Computed values

At the r2SCAN level, Li3AlHfO5 [Cm] shows a total magnetic moment per atom of 0.00 Bohr magnetons per atom.
According to r2SCAN+D4, HAsO₃ [C2/c, #15] has a total magnetic moment per atom of 0.00 Bohr magnetons per atom.